Computed values

1. TaNb3C2N2 [P-6m2], (11-20) surface, 7.5 Å film: HSE06 computed energy band gap 0.00 eV
2. MoPt$_3$Pd$_3$ [P6$_3$/m]: vdW-DF3-opt2 computed energy band gap 0.00 eV
3. TlAlSe$_2$ [I4/mcm]: evGW0@r2SCAN computed energy band gap 1.29 eV
4. TiCoNiZn [I-4m2], (100) surface, 7.7 Å film: PBEsol computed energy band gap 0.00 eV